According to PBEsol, the (0001) surface of Mn3C2 [R-3c] (8.8 Å film) has a magnetization M of 1.12 μB per atom.
According to MS-PBEl, a (100) film of Al1 Mn1 (about 8 Å thick (on the ordered crystal's own axes), with Ga for the outermost Al) has a magnetization M of 1.38 μB per atom.
At the optB88-vdW+SOC level, Ca2 Co1 Mg1 Rh1 [C2/c] shows a magnetization M of 0.21 μB per atom.
According to LDA, a (100)-oriented surface of Cu2 Fe1 S4 Sn1 [I-42m] (13.5 Å film) (remark: not the ground state) has a magnetization M of 0.45 μB per atom.
At the r2SCAN level, a (001)-oriented surface of O6 Pb2 Ru1 Sr1 [P21/c] (4.1 Å film) shows a magnetization M of 0.00 μB per atom.
According to LDA, a (11-20)-oriented surface of Co1 Fe1 Ni3 [R3m] (4.9 Å film) has a magnetization M of 1.30 μB per atom.
At the r2SCAN level, a (11-20)-oriented surface of Cu1 F6 Mg1 Na1 [P312] (10.3 Å film) (remark: doubtful: the run may have ended in a false, metastable or unconverged electronic or spin state) shows a magnetization M of 0.11 μB per atom.
According to HSE06, a (110)-oriented surface of Bi1 Ni1 O4 [I41md] (4.7 Å film) has a magnetization M of 0.17 μB per atom.
According to r2SCAN, Pd13 Rh2 [P-1] (remark: doubtful) has a magnetization M of 0.56 μB per atom.
At the BEEF-vdW level, a (100)-oriented surface of Ge1 Pr1 Ru1 [P4/nmm] (4.2 Å film) shows a magnetization M of 0.65 μB per atom.
At the r2SCAN level, a (001)-oriented surface of O3 V2 [C2/m] (12.9 Å film) shows a magnetization M of 0.60 μB per atom.
At the LDA level, a (101)-oriented surface of Fe2 Mn1 Ni3 [P4/mmm] (9.5 Å film) shows a magnetization M of 1.47 μB per atom.
At the PBEsol level, a (001)-oriented surface of Ge1 Mn1 Sc1 [I4/mmm] (13.4 Å film) shows a magnetization M of 0.49 μB per atom.
According to LDA, a (001)-oriented surface of Al1 Mo4 S8 [I-4m2] (4.8 Å film) has a magnetization M of 0.00 μB per atom.
According to r2SCAN, a (0001) film of Fe6 Ge4 Mg1 (about 13 Å thick (on the ordered crystal's own axes), with Sn for the outermost Ge) has a magnetization M of 1.27 μB per atom.
According to AM05, Ba1 F6 Os1 [R-3] has a magnetization M of 0.25 μB per atom.
At the rev-vdW-DF2 level, O6 Rh2 Sr1 [P-31m] shows a magnetization M of 0.23 μB per atom.
According to r2SCAN+rVV10, a (11-20)-oriented surface of Fe1 Pd1 Te2 [P-3m1] (8.0 Å film) has a magnetization M of 0.90 μB per atom.
According to PBEsol, a (001) film of Fe1 Ir3 Ru1 (about 10 Å thick (on the ordered crystal's own axes), with Pt for the outermost Ir) has a magnetization M of 0.35 μB per atom.
According to WC, Ni3Cu [R-3m] has a magnetization M of 0.39 μB per atom.
At the LDA level, a (100)-oriented surface of Co2 Ni1 [I4/mmm] (6.1 Å film) shows a magnetization M of 1.35 μB per atom.
According to r2SCAN, NbVW2O10 [C2] has a magnetization M of 0.14 μB per atom.
At the LDA level, a (110)-oriented surface of Mn3 Ni5 Pt2 [Pmmm] (6.3 Å film) shows a magnetization M of 1.43 μB per atom.
According to PBEsol, a (100)-oriented surface of Co1 Mn1 S3 [P21/m] (11.3 Å film) has a magnetization M of 0.49 μB per atom.
According to r2SCAN+rVV10, VHf2SeS5 [Cm] has a magnetization M of 0.11 μB per atom.
At the PBEsol level, a (101)-oriented surface of Co4 Rh1 [I4/mmm] (10.1 Å film) shows a magnetization M of 1.47 μB per atom.
At the optB88-vdW level, Co1 Fe2 Sn3 [Cmmm] shows a magnetization M of 0.45 μB per atom.
At the BLYP+U level, Gd1 Ge1 Pd2 Si1 [Cmcm] shows a magnetization M of 1.43 μB per atom.
At the PBEsol level, a (11-20)-oriented surface of Co4 Ir1 Ni2 [R3m] (5.1 Å film) shows a magnetization M of 1.23 μB per atom.
According to r2SCAN, the (010) surface of Fe4Co [Fmmm] (4.0 Å film) has a magnetization M of 2.66 μB per atom.
According to r2SCAN+rVV10, the (001) surface of MnAu2Ag6 [C2/m] (12.1 Å film) has a magnetization M of 0.52 μB per atom.
At the HSE06 level, a (11-20)-oriented surface of Mg1 N2 V1 [R-3m] (4.3 Å film) shows a magnetization M of 0.08 μB per atom.